Simulation summary

When a surface Ta atom (bonded to 5 N, and to Cl and Ti of the adsorbate; 0.5 Å below the adsorbate-free surface's top heavy atom; one of 2 alike) beside intact adsorbed TiCl4 on TaN(100) (cubic, clean, distorted) (θ = 0.65 nm⁻²) is calculated with r2SCAN+rVV10 (remark: the thin slab distorts; the surface is metastable, as it has a lower form), the min. Ta-N bond distance is 2.22 angstrom, the max. Ta-N bond distance is 2.32 angstrom, the length of the Ta-Cl bond to the adsorbed species is 2.47 angstrom and the length of the Ta-Ti bond to the adsorbed species is 2.79 angstrom.